{"formula": "Al₃AgNi", "sg": "R3m", "xc": "DFT (PBEsol)", "DOS within ~0.2 eV of EF [states/eV per atom]": 0.455, "polycrystalline shear modulus in the Voigt-Reuss-Hill approximation [GPa]": 42.36, "polycrystalline Young's modulus (Hill) [GPa]": 112.4, "stiffness matrix element C11 [GPa]": 153.1, "stiffness matrix element C12 [GPa]": 77.56, "stiffness matrix element C13 [GPa]": 85.34}
{"formula": "Al₃CuY₃Si₂", "sg": "P6̄2m", "xc": "DFT (PBEsol)", "enthalpy of formation [eV per atom]": -0.69}
{"formula": "VNiPtSi3", "sg": "I212121", "xc": "PET-OMat-S (machine-learned potential)", "enthalpy of formation [eV per atom]": -0.39}
{"formula": "ZrRb₂Cl₄Br₂", "sg": "I4/m", "case": "(101) facet, 6.0 Å film", "xc": "DFT (PBEsol)", "conduction band minimum below the vacuum level [eV]": 3.43}
{"formula": "ZnHg₃S₄", "sg": "Cm", "xc": "r2SCAN+rVV10", "atomic volume [Å³ per atom]": 23.9}
{"formula": "ZnCu₂GeTeSe₃", "sg": "P1", "xc": "PET-MAD-S 1.6 (machine-learned potential)", "enthalpy of formation [eV per atom]": -0.38}
{"formula": "SrHfPd2", "sg": "P4/mmm", "case": "neutral Hf-on-Pd antisite, 32-atom cell, from the pure elements", "xc": "AM05", "remark": "doubtful: it includes the strain energy of another functional's geometry", "energy of formation [eV]": 3.13}
{"formula": "Cd₇SSe₂Te₄", "sg": "Cm", "case": "Hg substitutional on Cd (HgCd) (site 4 of 7), 1 in 14", "xc": "DFT (r2SCAN)", "substitution energy [eV]": 1.03}
{"formula": "LaSrTeSe", "sg": "R3m", "case": "neutral Se antisite on the Te site (SeTe), 28-atom cell, from the pure elements", "xc": "DFT (r2SCAN)", "energy of formation [eV]": -0.67}
{"formula": "Hf₂PbBaO₆", "sg": "Amm2", "case": "neutral Hf vacancy (VHf), 40-atom cell", "xc": "DFT (PBEsol)", "calculated widest band gap in the vicinity of the Fermi level [eV]": 2.616, "calculated gap between the highest occupied and lowest unoccupied levels [eV]": 0.542}
{"formula": "ReZnF₆", "sg": "R3̄", "case": "(112̄0) facet, 7.8 Å film", "xc": "DFT (PBEsol)", "magnetization M [Bohr magnetons per atom]": 0.38}
{"formula": "La₂NSeF", "sg": "C2/m", "xc": "HISS", "calculated bandgap [eV]": 3.43}
{"formula": "U2RhSi3", "sg": "No. 191", "case": "neutral Rh antisite on the U site (next to 12 Si), 36-site supercell", "xc": "DFT (PBEsol)", "DOS within ~0.4 eV of EF [states/eV per atom]": 1.483, "spin polarization near the Fermi level [%]": 27.35, "total spin magnetic moment of the cell [μ_B]": 12.14, "largest local magnetic moment (spin contribution) [μ_B]": 1.525}
{"formula": "Al₅P₂Sb₃", "sg": "R3m", "case": "neutral P vacancy (VP) (site 2 of 2), 70-atom cell, from the pure elements", "xc": "r2SCAN+D3(BJ)-ATM", "remark": "doubtful", "energy of formation [eV]": 4.06}
{"formula": "CuSc₅Se₆S₂", "sg": "R3m", "xc": "DFT (r2SCAN)", "atomic volume [Å³ per atom]": 23.5}
{"formula": "HgZn4S3Se2", "sg": "Imm2", "case": "neutral Zn vacancy (site 4 of 4), 30-atom cell, from the pure elements", "xc": "DFT (PBEsol)", "energy of formation [eV]": 3.59}
{"formula": "VTe2", "sg": "R3m", "xc": "HSE06+D3(BJ)", "largest local magnetic moment (spin contribution) [μ_B]": 1.448}
{"formula": "B19 TiAu", "sg": "Pmma", "case": "(100) surface, 13.8 Å film", "xc": "DFT (r2SCAN)", "surface energy σ [J m-2]": 1.65}
{"formula": "CdZn₄S₃Se₂", "sg": "Immm", "xc": "DFT (r2SCAN)", "crystal density [g/cc]": 5.757, "average distance from each atom to its closest neighbor [Å]": 2.564, "lattice parameter a [Å]": 3.694, "lattice constant b [Å]": 5.277, "unit-cell edge length c [Å]": 18.58, "avg. distance from Cd to its 6 NNs [Å]": 2.675}
{"formula": "Al₂GdSi₂", "sg": "P3̄m1", "xc": "PBEsol+U", "DOS within ~0.4 eV of EF [states/eV per atom]": 0.314, "spin polarization near the Fermi level [%]": 7.60, "largest local magnetic moment (spin contribution) [μ_B]": 6.927}
{"formula": "ReCs₂FBr₅", "sg": "I4mm", "case": "(100) facet, 14.9 Å film", "xc": "DFT (PBEsol)", "remark": "not the ground state", "E_vac − E_VBM [eV]": 5.27}
{"formula": "Y₄SeS₂", "sg": "R3̄m", "xc": "PET-OMat-S (machine-learned potential)", "atomic volume [Å³ per atom]": 24.1}
{"formula": "AgYS₂", "sg": "P2₁2₁2₁", "xc": "DFT (PBEsol)", "enthalpy of formation [eV per atom]": -1.38}
{"formula": "ZnNi₂Ca₂", "sg": "Immm", "xc": "HSE03", "DOS within ~0.2 eV of EF [states/eV per atom]": 0.385}
{"formula": "NiZr₆Ge₂", "sg": "P6̄2m", "xc": "DFT (r2SCAN)", "DOS within ~0.4 eV of EF [states/eV per atom]": 1.015}
{"formula": "Sb₂OS₂", "sg": "Cmc2₁", "case": "(110) facet, 3.7 Å film", "xc": "DFT (PBEsol)", "average distance from each atom to its closest neighbor [Å]": 2.187, "film thickness measured between the outermost atomic centers [Å]": 2.835, "shortest nearest-neighbor distance [Å]": 1.952}
{"formula": "Sr5S4Se", "sg": "C2/m", "case": "P substituting for S (site 2 of 2), 1 in 12", "xc": "DFT (PBEsol)", "total spin magnetic moment of the cell [μ_B]": 1}
{"formula": "GaInNAs", "sg": "Pmc2₁", "case": "(110) facet, 6.6 Å film", "xc": "r2SCAN+D4", "conduction band minimum below the vacuum level [eV]": 4.14}
{"formula": "Sn₃Y₂La₃", "sg": "P6₃/mcm", "case": "neutral La antisite on the Y site (LaY), 32-atom cell, from the pure elements", "xc": "DFT (r2SCAN)", "energy of formation [eV]": 0.11}
{"formula": "TiMnPtAl", "sg": "F-43m", "case": "(110) surface, 6.3 Å film", "xc": "DFT (LDA)", "remark": "doubtful: it includes the strain energy of another functional's geometry", "surface energy σ [J m-2]": 2.72}
{"formula": "ZnInGa", "sg": "C2/m", "case": "(001) surface, 6.0 Å film", "xc": "rev-vdW-DF2", "remark": "doubtful", "DOS within ~0.2 eV of EF [states/eV per atom]": 0.388}
{"formula": "Ag₃Co₄Ir", "sg": "P3m1", "case": "(112̄0) facet, 4.0 Å film", "xc": "BLYP", "remark": "doubtful: it includes the strain energy of another functional's geometry", "surface energy σ [J m-2]": 1.24}